| compound | symmetry | system | theory | result |
|---|---|---|---|---|
| SrMnCoP2 | I-4m2 | - | MS-B86bl | density of states within about 0.2 eV of the Fermi level 0.500 states/eV per atom |
| LuCuSn | P63/mmc, hexagonal | - | vdW-DF-cx | density of states within about 0.2 eV of the Fermi level 0.346 states/eV per atom |
| ZrTiPdIn | P4mm, tetragonal | - | DFT (LDA) | density of states within about 0.2 eV of the Fermi level 0.992 states/eV per atom |
| Pt3Ni2Au | P4/mmm, tetragonal | - | DFT-PBEsol | density of states within about 0.2 eV of the Fermi level 1.269 states/eV per atom; spin polarisation near the Fermi level -40.39 %; shear modulus (Hill average) 75.51 GPa; Young's modulus (Hill average) 205.1 GPa; elastic constant C11 379.7 GPa; elastic constant C12 160.0 GPa |
| W4VRu | P4/mmm, tetragonal | - | DFT-PBEsol | density of states within about 0.2 eV of the Fermi level 0.913 states/eV per atom; shear modulus (Hill average) 105.5 GPa; Young's modulus (Hill average) 283.0 GPa; elastic constant C11 427.3 GPa; elastic constant C12 222.2 GPa; elastic constant C13 234.2 GPa |
| NiCuN | P4/nmm, tetragonal | at 12 GPa | LAK | density of states within about 0.2 eV of the Fermi level 0.411 states/eV per atom |
| ZrTiCu | Imma | - | vdW-DF2 | density of states within about 0.2 eV of the Fermi level 1.657 states/eV per atom |
| Co3Zn | P-6m2, hexagonal | - | DFT-PBEsol | density of states within about 0.2 eV of the Fermi level 0.965 states/eV per atom; mean Fermi velocity 2.604 10⁵ m/s; spin polarisation near the Fermi level -48.56 %; shear modulus (Hill average) 73.67 GPa; Young's modulus (Hill average) 196.4 GPa; elastic constant C11 290.6 GPa |